First-principles data

Compound & Space group & Case & Theory & Half the trace of the surface stress tensor (tensile positive) [N/m] \\
\hline
A15 Mo$_3$Ge(110) surface & - & outermost layer a half-occupied layer of Ge, subsurface Mo & DFT-r2SCAN & 3.6 \\
LiUN$_2$(101) surface & I4$_1$/amd & outermost layer Li, subsurface N & DFT-r2SCAN & 1.6 \\
luberoite (Pt$_5$Se$_4$) & - & (100)-oriented surface, outermost layer Se, subsurface Pt & DFT-r2SCAN & 1.1 \\
HgCd$_4$S$_5$(11$\bar{2}$0) surface & R3m & outermost layer HgCd$_4$S$_5$, subsurface HgCd$_4$S$_5$ & r2SCAN+rVV10 & 0.2 \\
C$_4$H$_{16}$I$_4$N$_2$O$_2$Pb(010) surface & P2$_1$/c & outermost layer H, subsurface HI & r2SCAN+rVV10 & 0.1 \\
FePt$_5$(131) surface & Cmmm & outermost layer FePt$_5$, subsurface FePt$_5$ & DFT-r2SCAN & 4.1 \\
LaPtZn3 & Cmcm & (001) surface, ending in half a plane of Zn over LaPtZn & DFT-r2SCAN & 0.3 \\
Ti$_4$IrAg(100) surface & P4/mmm & outermost layer a half-occupied layer of Ti$_2$Ag, subsurface Ti$_2$Ir & DFT-r2SCAN & 2.7 \\
La$_2$NCl$_3$(010) surface & Ibam & outermost layer Cl, subsurface La & DFT-r2SCAN & 0.9 \\
Y3Ir2 & I4/mcm & (001) surface, ending in half a plane of YIr over 4 Y & DFT-r2SCAN & 0.5 \\
CaAl2Si2-type BaMg$_2$As$_2$(0001) surface & P$\bar{3}$m1 & outermost layer Mg, subsurface As & r2SCAN+rVV10 & 0.8 \\
La$_2$Rh$_6$B(111) surface & Fm$\bar{3}$m & outermost layer LaRh$_3$, subsurface B & DFT-r2SCAN & 2.5 \\